First-principles data

According to r²SCAN+rVV10 with HSE06 band edges, P4/nmm LaCuOSe(100) on F-43m GaAs(110) has an Ev(LaCuOSe) - Ev(GaAs) of -0.321 eV and an Ec(LaCuOSe) - Ec(GaAs) of 0.997 eV.